Calculated properties

formula, symmetry, case, theory, remark, surface energy [J/m²]
W4Cu2O13, "P-1, no. 2", (10-1) slab, r2SCAN meta-GGA, -, 0.44
gamma-MoC, "P-6m2, no. 187", (10-11) slab, r2SCAN meta-GGA, -, 3.52
AgTl3I4, "Pmmn, no. 59", (120) slab, r2SCAN+rVV10, -, 0.29
Mo6CaNa2Se8, "P1, no. 1", (010) slab, r2SCAN meta-GGA, may be polar, 0.40
Ga6Ni17O26, "P1, no. 1", (-111) slab, r2SCAN+U, -, 1.50
Ga6Ag5O12, "P-3m1, no. 164", (10-11) slab, r2SCAN meta-GGA, -, 0.79
NbLa2LiO6, "P21/c, no. 14", (010) slab, r2SCAN meta-GGA, -, 0.96
Cs5Ge3, "C2, no. 5", (102) slab, r2SCAN meta-GGA, -, 0.09
Rb2BrClF8, Immm, (100) surface, r2SCAN meta-GGA, -, 0.11
HfS2, "Ibam, no. 72", (110) slab, r2SCAN+rVV10, -, 0.11
rhombohedral BiAlO3, R3c, (10-14) surface, r2SCAN meta-GGA, -, 1.20
Ni4TlPb4Bi8, Pm, "(101) surface, no spin", r2SCAN meta-GGA, -, 0.13